Task: estimate the r2SCAN+rVV10 result for Ag(111) on Si-ended La2SiO5(010) (X1 oxyorthosilicate structure) (remark: this method failed a lab check: a work of adhesion's change between two substrates).
Answer: work of separation 0.69 J m⁻², W_adh (upper limit 2 × metal surface energy) 0.69 J m⁻² and Young's contact angle 116 °

Task: estimate the r2SCAN+rVV10 with HSE06 band edges result for F-43m InP(110) on P-43m Cu3VS4(110).
Answer: valence band lineup (InP measured from Cu3VS4) 0.02 eV and conduction band lineup (InP measured from Cu3VS4) -0.60 eV

Task: estimate the r2SCAN+rVV10 result for P-31c Ti3O(0001) on P-421c Pd4Se(100).
Answer: work of separation 5.40 J m⁻², minimum interfacial distance 2.54 Å and work function of Ti3O minus that of Pd4Se -0.17 eV

Q: What does r2SCAN+rVV10 give for a film of cubic ZnSe (110) on tetragonal Ga2AsP (100) [zincblende (110)] (remark: not checked against measurements)?
A: The valence band lineup (ZnSe measured from Ga2AsP) is -0.67 eV and the conduction band lineup (ZnSe measured from Ga2AsP) is -0.29 eV.

Q: What does r2SCAN+rVV10 give for a cubic PdCu3 (111)/hexagonal Cr2AlC (0001) junction?
A: The work of separation is 4.14 J m⁻², the minimum interfacial distance is 2.39 Å and the work function of PdCu3 minus that of Cr2AlC is 0.24 eV.

Task: estimate the r2SCAN+rVV10 result for SiAs2 in bilayer form.
Answer: work of separation 0.295 J m⁻², shear stiffness Ks 14.1 GPa/nm and interlayer distance between facing atomic planes 1.445 Å

Task: estimate the r2SCAN+rVV10 result for P63/mmc Cr2AlC(10-10) on Fm-3m ThP(100).
Answer: work of separation 1.60 J m⁻², minimum interfacial distance 2.28 Å and work function of Cr2AlC minus that of ThP 1.54 eV

Q: What does r2SCAN with hybrid band edges give for amorphous AlLuO3 on GaSb (remark: a learned potential made the glass; this method failed its lab check)?
A: The conduction band lineup (AlLuO3 measured from GaSb) is 2.304 eV and the valence band lineup (GaSb measured from AlLuO3) is 3.576 eV.

Task: estimate the r2SCAN+rVV10 with HSE06 band edges result for a film of hexagonal MoS2 (0001) on hexagonal MoTe2 (0001).
Answer: valence band lineup (MoS2 measured from MoTe2) -0.32 eV and conduction band lineup (MoS2 measured from MoTe2) -0.08 eV
In experiments on the interface of MoTe2 with MoS2, the valence band offset is 0.9 eV (in size, atomically thin van der Waals heterostructure, XPS and UV-Vis absorption) and the conduction band offset is 0.46 eV (in size, atomically thin van der Waals heterostructure, XPS and UV-Vis absorption).

Task: estimate the r2SCAN+rVV10 result for a cubic CdS (110)/zinc-blende BeTe (110) junction.
Answer: work of separation 1.35 J m⁻², minimum distance across the interface 2.07 Å and potential step due to the interface dipole -0.13 eV

Q: What does DFT-r2SCAN give for crystalline NbZrC2 on a-ZrO2 (remark: a learned potential made the glass)?
A: The metal work function after separation from the dielectric is 3.322 eV and the work per unit area to separate the interface without relaxation is 1.945 J m⁻².

Q: What does r2SCAN+rVV10 give for a tetragonal AlInAs2 (100) [zincblende (110)]/rhombohedral CsICl2 (12-32) junction?
A: The work of separation is 0.35 J m⁻², the minimum interfacial distance is 2.23 Å and the interfacial dipole shift is 0.18 eV.

Q: What does r2SCAN+rVV10 give for a L12 HfIr3 (110)/cubic V3Sb (110) junction?
A: The work of separation is 7.15 J m⁻², the minimum interfacial distance is 2.30 Å and the work function of HfIr3 minus that of V3Sb is 0.87 eV.

Q: What does r2SCAN+rVV10 give for a hexagonal Ti2AlC (0001)/cubic AlSb (110) junction (remark: this method failed a lab check: work of separation)?
A: The work of separation is 2.67 J m⁻².

Q: What does DFT-r2SCAN give for PdH on AlGaAs2(001)?
A: The interface energy E_int is 0.22 J m⁻².

Task: estimate the r2SCAN+rVV10 with HSE06 band edges result for pyrite-type PdAs2 (111) on top of cubic SrF2 (111) (remark: this method failed a lab check: a barrier's change between two metals on one substrate).
Answer: electron Schottky barrier 3.06 eV and hole Schottky barrier 6.01 eV

Q: What does DFT-r2SCAN give for a ZrSi contact to Si (100), with interfacial Be?
A: The interface energy E_int is 1.61 J m⁻².

Task: estimate the DFT-r2SCAN result for VPd3 on InGaAs2(001).
Answer: interface energy E_int 0.52 J m⁻²

Q: What does r2SCAN with HSE06 band edges give for a Nb3Pb contact to GaN (0001) (remark: this method failed its lab check)?
A: The electron Schottky barrier is 0.79 eV and the hole Schottky barrier is 2.36 eV.

Task: estimate the r2SCAN+rVV10 result for an anti-ThCr2Si2-type Gd2BiO2 (101)/orthorhombic Sr2SnS4 (010) junction (remark: this method failed a lab check: work of separation).
Answer: work of separation 0.93 J m⁻²

Q: What does DFT-r2SCAN give for a TiNi2Ga contact to ZnO (0001)?
A: The interface energy E_int is -1.00 J m⁻².

Task: estimate the HSE06 with spin–orbit coupling result for the interface of Al0.9375Ga0.0625Sb with Al0.75Ga0.25Sb, strained to GaSb (001).
Answer: conduction band lineup (Al0.75Ga0.25Sb measured from Al0.9375Ga0.0625Sb) 0.013 eV, valence band lineup (Al0.9375Ga0.0625Sb measured from Al0.75Ga0.25Sb) -0.086 eV, calculated band gap of Al0.9375Ga0.0625Sb 1.423 eV and calculated band gap of Al0.75Ga0.25Sb 1.350 eV

Q: What does r2SCAN+rVV10 give for a cubic CaF2 (111)/β-Mg2Si (111) junction?
A: The work of separation is 0.50 J m⁻², the minimum interfacial distance is 2.04 Å and the interfacial dipole shift is -0.88 eV.

Q: What does r2SCAN with HSE06 band edges give for Rh on AlGaSb2(001) (remark: this method failed a lab check: a barrier's change between two contacts on one III–V crystal; this method failed a lab check: a barrier's change between two nitrides or other such compounds on Si or Ge)?
A: The electron Schottky barrier is 0.59 eV and the hole Schottky barrier is 0.26 eV.